First-principles data

According to RPBE//rev-vdW-DF2, the reaction HI* → H* + I* on Ir(111) precovered with 1.9 (Cp) per nm² (slab cell with a surface area of 1.61 nm²) (remark: the layer has a lower arrangement that the search missed; counts from the reactant's rearranged layer; the top may be too high, as its layer is in a higher form than the reactant's; the saddle is mainly another motion than the bond's breaking) has an activation energy of the reverse reaction from the separately adsorbed products of 1.71 eV.